First-principles data

## aluminium nitride (P6$_3$mc), (11$\bar{2}$2) cleavage, wurtzite, corrugated split, halves interlocked by 0.31 Å, Al-terminated and N-terminated faces
r²SCAN+rVV10 on r²SCAN geometries results
remark: not checked against measurements; this cut was chosen for its relaxed work, and a flat one may break fewer bonds
ideal cleavage strength (rigid separation, estimated at the opening where the r2SCAN stress peaks): 60.8 GPa